First-principles data

When an O atom (neighbours Ga at 1.82 Å (which has 4 O), Zn at 1.96 Å (4 O), In at 2.05 Å (5 O)) in a-InGaZnO4 (low density, 5.53 g/cc) (defect-free quenched configuration #2, spectral broadening 1 eV, measured ZnO peak used as the energy calibration standard) is calculated with r2SCAN with a full core hole (remark: not checked against measurements; a learned potential made the glass), the O K-edge XANES peak height (absolute cross section, peak 1 of 3) is 1.05 Mb, the O K-edge absorption cross section at the 2nd of 3 peaks is 0.87 Mb and the O K-edge XANES peak cross-section (peak 3 of 3) is 0.39 Mb.